{"compound": "wurtzite AlN", "space_group": "P63mc", "system": "S on N's site next to Zn on Al's site, charge +1, spin 1/2, about Cs symmetry, nucleus: Al with 4 N at 1.89 to 1.91 Å, 1.91 Å from the atom with the most spin", "method": "r²SCAN on HSE06 geometries", "remark": "the isotropic part lacks core polarization", "a_iso(²⁷Al) [MHz]": -19.1, "axial part b of the aluminum-27 hyperfine interaction (A∥ = A_iso + 2b) [MHz]": 0.42}
{"compound": "alpha-aluminum(III) oxide", "system": "Be_Al, charge 0, spin 1/2, about C1 symmetry, nucleus: Al with 6 O at 1.82 to 1.97 Å, 1.87 Å from the atom with the most spin", "method": "DD-PBE0 on HSE06 geometries", "remark": "the isotropic part lacks core polarization", "a_iso(²⁷Al) [MHz]": -25.5, "axial part b of the aluminum-27 hyperfine interaction (A∥ = A_iso + 2b) [MHz]": 1.26}